DFT results

Q: What does r2SCAN+rVV10 give for La2FeS4 in Fd-3m, No. 227?
A: The maximum local magnetic moment is 3.42 μ_B, the magnetization is 0.00 T and the FM stabilisation energy against the most favourable competing order is -6 meV per magnetic atom.

Task: estimate the r2SCAN meta-GGA result for Mn2CoB2 in P4/mbm, No. 127.
Answer: maximum local magnetic moment 2.78 μ_B, magnetization 1.78 T, absolute spin polarisation at the Fermi level 47 % and FM stabilisation energy against the most favourable competing order 95 meV per magnetic atom

Task: estimate the r2SCAN meta-GGA result for BaSrHfFePN2H in Pmmn.
Answer: maximum local magnetic moment 2.73 μ_B, magnetization 0.00 T and FM stabilisation energy against the most favourable competing order -292 meV per magnetic atom

Task: estimate the r2SCAN+rVV10 result for Mn3As in Cmcm, No. 63.
Answer: maximum local magnetic moment 3.86 μ_B, magnetization 0.00 T and absolute spin polarisation at the Fermi level 0.00 %

Q: What does r2SCAN+U+rVV10 give for CoMoF7 in Imma, No. 74?
A: The maximum local magnetic moment is 2.58 μ_B, the magnetization is 0.00 T and the FM stabilisation energy against the most favourable competing order is -10 meV per magnetic atom.

Q: What does r2SCAN+U give for ZnCo2MnO4 in Pmc21, No. 26?
A: The maximum local magnetic moment is 3.97 μ_B, the magnetization is 0.12 T and the FM stabilisation energy against the most favourable competing order is -98 meV per magnetic atom.

Q: What does HSE06 hybrid DFT give for SrLa2Re4O12 in Pm, No. 6?
A: The maximum local magnetic moment is 1.26 μ_B, the magnetization is 0.00 T and the FM stabilisation energy against the most favourable competing order is -403 meV per magnetic atom.

Task: estimate the r2SCAN+U result for FeZrO4 in C2/c.
Answer: maximum local magnetic moment 3.28 μ_B, magnetization 0.00 T and FM stabilisation energy against the most favourable competing order -10.7 meV per magnetic atom

Task: estimate the r2SCAN meta-GGA result for Sr3MoTe5 in P-62m.
Answer: maximum local magnetic moment 2.15 μ_B, magnetization 0.00 T and FM stabilisation energy against the most favourable competing order -99 meV per magnetic atom

Q: What does r2SCAN meta-GGA give for Co2NiAl4 in I4/mmm, No. 139 (remark: the magnetic order is undecided)?
A: The maximum local magnetic moment is 0.72 μ_B, the magnetization is 0.00 T, the absolute spin polarisation at the Fermi level is 0.00 % and the FM stabilisation energy against the most favourable competing order is -4 meV per magnetic atom.

Q: What does r2SCAN meta-GGA give for TmFePd6 in Fm-3m (remark: 4f moments left out)?
A: The maximum local magnetic moment is 3.65 μ_B, the magnetization is 0.40 T, the absolute spin polarisation at the Fermi level is 25 % and the FM stabilisation energy against the most favourable competing order is 14 meV per magnetic atom.

Task: estimate the r2SCAN meta-GGA result for V3CoNi2Si3 in Pnma, No. 62.
Answer: maximum local magnetic moment 1.39 μ_B, magnetization 0.00 T, absolute spin polarisation at the Fermi level 0.00 % and FM stabilisation energy against the most favourable competing order -34 meV per magnetic atom

Task: estimate the r2SCAN meta-GGA result for MnZrO4 in I41md, No. 109.
Answer: maximum local magnetic moment 2.45 μ_B, magnetization 0.00 T and FM stabilisation energy against the most favourable competing order -8 meV per magnetic atom

Q: What does r2SCAN meta-GGA give for Co3NiPdPtCu4 in P4/mmm, No. 123 (remark: the magnetic order is undecided)?
A: The maximum local magnetic moment is 2.08 μ_B, the magnetization is 0.64 T, the absolute spin polarisation at the Fermi level is 32 % and the FM stabilisation energy against the most favourable competing order is 0.0 meV per magnetic atom.

Q: What does r2SCAN+U give for BaCr2TiO6 in Cmcm, No. 63?
A: The maximum local magnetic moment is 2.41 μ_B, the magnetization is 0.00 T and the FM stabilisation energy against the most favourable competing order is -20.2 meV per magnetic atom.

Task: estimate the r2SCAN meta-GGA result for W2NiCu in P-3, No. 147 (remark: the magnetic order is undecided).
Answer: maximum local magnetic moment 0.50 μ_B, magnetization 0.00 T, absolute spin polarisation at the Fermi level 0.00 % and FM stabilisation energy against the most favourable competing order -1 meV per magnetic atom

Q: What does r2SCAN meta-GGA give for ordered CrSn0.5Ge0.5 in Pmc21, No. 26?
A: The maximum local magnetic moment is 3.36 μ_B, the magnetization is 0.00 T, the absolute spin polarisation at the Fermi level is 0.00 % and the FM stabilisation energy against the most favourable competing order is -138 meV per magnetic atom.

Q: What does r2SCAN meta-GGA give for Ga5RuO4 in P-1, No. 2?
A: The maximum local magnetic moment is 0.25 μ_B, the magnetization is 0.00 T, the absolute spin polarisation at the Fermi level is 0.00 % and the FM stabilisation energy against the most favourable competing order is -7 meV per magnetic atom.

Task: estimate the r2SCAN meta-GGA result for Sm4EuNi3C in Cmcm, No. 63 (remark: 4f moments left out).
Answer: maximum local magnetic moment 7.35 μ_B, magnetization 0.00 T, absolute spin polarisation at the Fermi level 0.00 % and FM stabilisation energy against the most favourable competing order -17 meV per magnetic atom

Q: What does r2SCAN+rVV10 give for Pd3V2O10 in P42/mnm, No. 136 (remark: the magnetic order is undecided)?
A: The maximum local magnetic moment is 0.62 μ_B, the magnetization is 0.00 T, the absolute spin polarisation at the Fermi level is 0.00 % and the FM stabilisation energy against the most favourable competing order is -3 meV per magnetic atom.

Q: What does r2SCAN meta-GGA give for MnAu6Zn in C2/m, No. 12 (remark: the magnetic order is undecided)?
A: The maximum local magnetic moment is 4.25 μ_B, the magnetization is 0.00 T, the absolute spin polarisation at the Fermi level is 0.00 % and the FM stabilisation energy against the most favourable competing order is -2 meV per magnetic atom.

Task: estimate the r2SCAN+rVV10 result for Ag2Cu2O2(SeO3) in P-1, No. 2.
Answer: maximum local magnetic moment 0.57 μ_B, magnetization 0.00 T and FM stabilisation energy against the most favourable competing order -73 meV per magnetic atom

Task: estimate the r2SCAN+rVV10 result for Mn2Sc2Se5 in P2/c, No. 13.
Answer: maximum local magnetic moment 4.35 μ_B, magnetization 0.00 T and FM stabilisation energy against the most favourable competing order -81 meV per magnetic atom

Q: What does r2SCAN meta-GGA give for Cd2Zn5FeSnS9 in Cm, No. 8?
A: The maximum local magnetic moment is 3.26 μ_B, the magnetization is 0.00 T and the FM stabilisation energy against the most favourable competing order is -113 meV per magnetic atom.